Simulation summary

Calculations on O replacing N next to C replacing Si (O_N–C_Si) in β-silicon nitride (q = -1, point group C1) with PBEsol at r²SCAN's lattice yield a mean distance from C to 3 N neighbours (for the defect's C) of 1.502 Å and a mean distance from O to 2 Si neighbours (for the defect's O) of 1.643 Å.